Calculated properties

When an O atom (bonded to 1 In and 2 Ga at 1.85 to 2.20 Å) in a-In–Ga–Zn–O with cation ratio In:Ga:Zn = 2:3:1 (defect-free, quenched sample 4) is calculated with DFT-r2SCAN (remark: such values missed their lab check; a learned potential made the glass), the ¹⁷O quadrupole coupling C_Q (eQV_zz/h) is -4.81 MHz and the EFG tensor asymmetry is 0.67. We ran LAK on r2SCAN geometries on an O atom (neighbours Ga at 1.83 Å (which has 4 O), Ga at 1.85 Å (3 O), Zn at 1.99 Å (4 O); 3.44 Å from the defect) at an O vacancy holding one H (charge -1; as H on metal; the missing O was bonded to 2 Ga and 1 Zn; nearest metals Ga at 1.4 Å, Ga at 2.0 Å, Zn at 2.0 Å, Ga at 3.3 Å and Ga at 3.5 Å) in amorphous Ga-Zn-O with Ga:Zn = 1:1 (remark: such values missed their lab check; a learned potential made the glass; metals trap two of the electrons; includes a lasting rearrangement of the glass) and found that its ¹⁷O quadrupole coupling C_Q (eQV_zz/h) is 3.62 MHz and its EFG tensor asymmetry is 0.19. We ran LAK on r2SCAN geometries on an O atom (bonded to 2 Ga and 2 Zn; 3.89 Å from the defect) at an O vacancy (charge 0; the missing O was bonded to 3 Ga; nearest metals Ga at 1.5 Å, Ga at 1.6 Å, Ga at 2.3 Å, Ga at 3.4 Å and Ga at 3.4 Å) in amorphous Ga-Zn-O with Ga:Zn = 5:1 (remark: such values missed their lab check; a learned potential made the glass) and found that its ¹⁷O quadrupole coupling C_Q (eQV_zz/h) is 2.82 MHz. When an O atom (bonded to 3 Ga at 1.83 to 1.94 Å) in amorphous In-Ga-O with In:Ga = 1:2 (defect-free, quenched sample 6) is calculated with HSE06 on r2SCAN geometries (remark: such values missed their lab check; a learned potential made the glass), the ¹⁷O quadrupole coupling C_Q (eQV_zz/h) is 6.62 MHz. When an O atom (bonded to 1 Ga and 3 Zn at 1.83 to 2.41 Å) in a-In–Ga–Zn–O with cation ratio In:Ga:Zn = 1:3:6 (defect-free, quenched sample 6) is calculated with HSE06 on r2SCAN geometries (remark: such values missed their lab check; a learned potential made the glass), the ¹⁷O quadrupole coupling C_Q (eQV_zz/h) is 2.98 MHz. We ran HSE06 on r2SCAN geometries on an O atom (bonded to 2 In, 1 Ga and 1 Zn at 1.91 to 2.24 Å) in amorphous In-Ga-Zn oxide (In:Ga:Zn = 1:4:1) (defect-free, quenched sample 7) (remark: such values missed their lab check; a learned potential made the glass) and found that its ¹⁷O quadrupole coupling C_Q (eQV_zz/h) is -2.31 MHz. When an O atom (bonded to 1 In and 2 Ga; 1.69 Å from the defect) at interstitial H (charge +1; as a hydroxyl; nearest metals Ga at 2.5 Å, In at 2.6 Å, Ga at 2.6 Å, In at 2.7 Å and In at 2.8 Å) in a-In–Ga–Zn–O with cation ratio In:Ga:Zn = 3:2:1 is calculated with LAK on r2SCAN geometries (remark: such values missed their lab check; a learned potential made the glass), the ¹⁷O quadrupole coupling C_Q (eQV_zz/h) is 3.71 MHz. When an O atom (of a hydroxyl; neighbours Ga at 2.02 Å (which has 5 O), In at 2.14 Å (4 O), In at 2.48 Å (6 O); H at 0.977 Å; 0.98 Å from the defect) at interstitial H (charge -1; as a hydroxyl; nearest metals Ga at 2.5 Å, In at 2.5 Å, In at 2.9 Å, In at 2.9 Å and Ga at 2.9 Å) in amorphous In-Ga-O with In:Ga = 2:1 is calculated with LAK on r2SCAN geometries (remark: such values missed their lab check; a learned potential made the glass; metals trap two of the electrons, and in HSE06 such forms are almost never as stable as charge +1; includes a lasting rearrangement of the glass), the ¹⁷O quadrupole coupling C_Q (eQV_zz/h) is -6.30 MHz and the EFG tensor asymmetry is 0.45. We ran LAK on r2SCAN geometries on an O atom (bonded to 3 Ga; 3.25 Å from the defect) at an O vacancy holding one H (charge +1; as H on metal; the missing O was bonded to 3 Ga; nearest metals Ga at 1.9 Å, Ga at 2.2 Å, Ga at 2.6 Å, Ga at 2.7 Å and Ga at 2.9 Å) in amorphous Ga2O3 (a-Ga2O3) (remark: such values missed their lab check; a learned potential made the glass) and found that its ¹⁷O quadrupole coupling C_Q (eQV_zz/h) is 5.61 MHz. When an O atom (bonded to 2 In, 1 Ga and 1 Zn at 1.84 to 2.59 Å) in a-In–Ga–Zn–O with cation ratio In:Ga:Zn = 1:2:1 (defect-free, quenched sample 7) is calculated with HSE06 on r2SCAN geometries (remark: such values missed their lab check; a learned potential made the glass), the ¹⁷O quadrupole coupling C_Q (eQV_zz/h) is 3.75 MHz. We ran HSE06 on r2SCAN geometries on an O atom (bonded to 1 In and 3 Zn; 3.34 Å from the defect) at an O vacancy with one H 4.2 Å away (charge -1; as H on metal; the missing O was bonded to 4 Zn; the metals nearest to the vacant site are Zn at 1.5 Å, Zn at 1.7 Å, In at 2.1 Å, Zn at 2.7 Å and Zn at 3.3 Å) in a-In–Ga–Zn–O with cation ratio In:Ga:Zn = 1:1:4 (remark: such values missed their lab check; a learned potential made the glass; it may ionize in a larger cell; metals trap two of the electrons, and in HSE06 such forms are almost never as stable as charge +1) and found that its ¹⁷O quadrupole coupling C_Q (eQV_zz/h) is 3.05 MHz. When an O atom (bonded to 3 In and 1 Zn at 2.03 to 2.24 Å) in amorphous In-Zn-O with In:Zn = 1:2 (defect-free, quenched sample 3) is calculated with HSE06 on r2SCAN geometries (remark: such values missed their lab check; a learned potential made the glass), the ¹⁷O quadrupole coupling C_Q (eQV_zz/h) is -2.81 MHz. We ran LAK on r2SCAN geometries on an O atom (bonded to 4 Zn; 2.82 Å from the defect) at interstitial H (charge -1; as a hydroxyl; nearest metals Zn at 2.2 Å, Zn at 2.3 Å, Zn at 2.4 Å, Zn at 2.4 Å and Zn at 2.5 Å) in amorphous In-Zn-O with In:Zn = 1:5 (remark: such values missed their lab check; a learned potential made the glass; metals trap two of the electrons, and in HSE06 such forms are almost never as stable as charge +1; includes a lasting rearrangement of the glass) and found that its ¹⁷O quadrupole coupling C_Q (eQV_zz/h) is -2.89 MHz. We ran HSE06 on r2SCAN geometries on an O atom (bonded to 2 In and 1 Zn; 3.21 Å from the defect) at interstitial H (charge -1; as H on metal; nearest metals Zn at 1.7 Å, Ga at 2.0 Å, Zn at 2.0 Å, Ga at 3.1 Å and Zn at 3.2 Å) in a-In–Ga–Zn–O with cation ratio In:Ga:Zn = 2:1:2 (remark: such values missed their lab check; a learned potential made the glass; usually not the lowest form at this charge) and found that its ¹⁷O quadrupole coupling C_Q (eQV_zz/h) is 4.38 MHz. We ran DFT-r2SCAN on an O atom (bonded to 3 Ga; 3.53 Å from the defect) at an O vacancy holding one H (charge +1; as H on metal; the missing O was bonded to 3 Ga; nearest metals Ga at 1.6 Å, Ga at 2.2 Å, Ga at 2.7 Å, Zn at 3.2 Å and Ga at 3.5 Å) in amorphous Ga-Zn-O with Ga:Zn = 2:1 (remark: such values missed their lab check; a learned potential made the glass) and found that its ¹⁷O quadrupole coupling C_Q (eQV_zz/h) is 3.99 MHz and its EFG tensor asymmetry is 0.68. When an O atom (bonded to 2 In, 1 Ga and 1 Zn; 2.86 Å from the defect) at interstitial H (charge -1; as a hydroxyl; nearest metals Ga at 2.3 Å, Zn at 2.4 Å, In at 2.7 Å, Zn at 2.8 Å and In at 2.9 Å) in amorphous In-Ga-Zn oxide (In:Ga:Zn = 5:1:3) is calculated with LAK on r2SCAN geometries (remark: such values missed their lab check; a learned potential made the glass; it may ionize in a larger cell; metals trap two of the electrons, and in HSE06 such forms are almost never as stable as charge +1; includes a lasting rearrangement of the glass), the ¹⁷O quadrupole coupling C_Q (eQV_zz/h) is 3.14 MHz.